Calculations on ordered Sb2Se1.5Te1.5(1 1 0) (space group P-1) (10.5 Å thick film) with DFT (PBE) (remark: doubtful: the cells may differ in a second way, such as a distortion that only some of them made, so their differences needn't come from the stated change) yield a work function φ of 5.20 eV.